Calculations on a C atom (in C7H15N2, which has no bond to the surface; bonded to 3 H and N; one of 2 alike) of reacted N,N'-dimethyl-2,4-pentanediimine (enamine) (turned into C7H15N2 (with H from the slab, with no bond to the surface)) on low-cristobalite SiO$_{2}$ (101) facet terminated by single silanols at 4.9/nm² (surface coverage 0.61 nm⁻²) with r²SCAN ΔSCF on r²SCAN+rVV10 geometries (remark: not checked against measurements; other products may be lower) yield a core-level C 1s binding-energy shift (relative to C bonded to 3 H and N in gaseous Hnacnac, a mean over 2 such atoms) of 0.63 eV, an initial-state part of the C 1s shift (relative to C bonded to 3 H and N in gaseous Hnacnac, a mean over 2 such atoms) of 1.25 eV and a final-state (screening) part of the C 1s shift (relative to C bonded to 3 H and N in gaseous Hnacnac, a mean over 2 such atoms) of -0.62 eV. With DD-r²SCAN, we obtain for the complex formed by a H interstitial defect and a substitutional Zn impurity at the Cu site (H$_{i}$–Zn$_{Cu}$) in cuprous oxide (space group Pn-3m) (most favourable atomic arrangement for each defect charge) (remark: not checked against measurements) a transition level ε(+/0) measured from the VBM of 0.49 eV, a pressure coefficient of ε(+1/0) − E$_{V}$ of -2 meV/GPa and a pressure coefficient of E$_{C}$ − ε(+1/0) of 23 meV/GPa.